an α-In2Se3-type monolayer of GaInS2Se with S-Ga-Se-In-S stacking from the bottom (coherent P reversal, clamped lattice, initial state: fourfold metal bottom, sixfold top, s = path length in all-atom coordinates, polar form = fourfold metal below) was studied in r2SCAN+rVV10 (remark: not checked against measurements), where its height of the middle anion above the metals' mean at s = 2.3 Å equals -0.07 Å, its height of the middle anion above the metals' mean at s = 2.65 Å equals -0.17 Å, its height of the middle anion above the metals' mean at s = 2.99 Å equals -0.28 Å, its height of the middle anion above the metals' mean at s = 3.34 Å equals -0.36 Å, its height of the middle anion above the metals' mean at s = 3.67 Å equals -0.41 Å and its height of the middle anion above the metals' mean at s = 4.02 Å equals -0.44 Å.